First-principles data

crystal & space group & system & method & remark & result \\
\hline
polar orthorhombic Hf$_{0.5}$Zr$_{0.5}$O$_2$ (space group 29) with cation-site Gd at 6.25% and compensating O vacancies on 1.56% of the O sublattice & - & uniform switching through the tetragonal structure, (111) film, ε$_{biax}$ = -1%, one quasirandom Hf$_{15}$Zr$_{15}$Gd$_2$O$_{63}$ cell & DFT-LDA & not checked against measurements; the tetragonal structure is distorted & ferroelectric switching barrier 47.0 meV per formula unit; total energy change on polarization reversal with the dopant configuration frozen 22.3 meV per formula unit; spontaneous polarisation along c, taken as half the switched charge 52.7 μC/cm2 \\
hcp Ru(0001) with an O coverage of 7.9 atoms/nm², randomly deposited and annealed & - & 2 structures sampled and averaged, surface repeat unit of 101 Å² & r2SCAN + Boltzmann transport & this method missed its lab check & degree of diffuse electron scattering, 1 - p (0 when purely specular) 0.791; (ρ$_{film}$ − ρ$_0$)·t/2 for a thick film with two identical surfaces 5.66 μΩ cm nm \\
formation of Mo(NH)I$_2$* and I* from Mo(NH)I$_3$* on the Mo/N-terminated β-Mo$_2$N(001) slab & - & - & harmonic transition-state theory on optB88-vdW//rev-vdW-DF2 & the same calculation in rev-vdW-DF2 missed its lab check on barriers; the program warned about an electronic state & log10 k$_{fwd}$ (s⁻¹) at 200 °C 12.3; log10 k$_{fwd}$ (s⁻¹) at 300 °C 12.3; log10 k$_{fwd}$ (s⁻¹) at 400 °C 12.3; log10 of the reverse reaction rate per site in s⁻¹ at unit coverages and 300 °C 6.5 \\
trigonal lithium metaniobate & - & Mo interstitial & r2SCAN meta-GGA & the guest may have taken a host atom's site & QTAIM charge of the Mo atom with the defect in the +6 charge state 2.90 e; QTAIM charge of the Mo atom with the defect in the +5 charge state 2.63 e; QTAIM charge of the Mo atom with the defect in the +4 charge state 2.34 e; QTAIM charge of the Mo atom with the defect in the +3 charge state 2.02 e \\
layered hexagonal (held flat) GaN with B on 8.33% of the cation sites & - & clamped to the wurtzite phase's (0001) plane at 0% biaxial strain, one quasi-random Ga44B4N48 cell & r2SCAN+rVV10 & not checked against measurements & total energy difference with respect to the wurtzite-phase film 484.7 meV per formula unit \\
MgO & Fm-3m & Ni on Mg's site, neutral, 2 unpaired electrons, 1e20 defects/cm³ & r2SCAN + T-matrix and Boltzmann transport & this method missed its lab check; leaves out scattering by the defect's spin or reorientation & relative lowering of the 300 K lattice thermal conductivity 15 %; additional thermal resistivity at room temperature 3.2 m K/kW \\
silanol-terminated SiO$_2$(101) in the α-cristobalite structure, α$_{OH}$ = 4.9 OH/nm² (single silanols only) & - & reaction O-SiH(NMe2)2* + OH → O-Si(NMe2)2(OH)* + H (ligand's substitution by a radical; following O-H* + SiH(NMe2)3 → O-SiH(NMe2)2* + HNMe2; the grafted Si is bonded to one O of the surface), A = 1.63 nm² per surface cell & ωB97M-V//r2SCAN+rVV10 & not checked against measurements & reaction energy ΔE, separated reactants → separated products -1.64 eV; E(separated products, best site found) − E(separated reactants) -1.93 eV; reaction energy ΔE, separated reactants → adsorbed products (before desorption) -1.61 eV; product desorption energy -0.04 eV \\
a free-standing (111) film of 5 cation layers cut from polar orthorhombic (Pca21) Hf0.5Zr0.5O2 & - & polar axis c, Hf and Zr in alternate planes, with 4 H2O taken up on each face and 1 × (H⁺ taken off on the positive face and H⁺ added on the negative face) per 45 Å² cell & r2SCAN+rVV10 & not checked against measurements; some molecules are loosely bound and turn easily; sensitive to the arrangement of H; the k-mesh can miss a band edge & ionisation energy E$_I$ on the P+ side 6.00 eV; ionization energy of the negative polar surface 5.32 eV; electron affinity of the positive polar surface 1.38 eV; EA (negative polar face) 0.70 eV; calculated bandgap (counting any surface states) 4.61 eV \\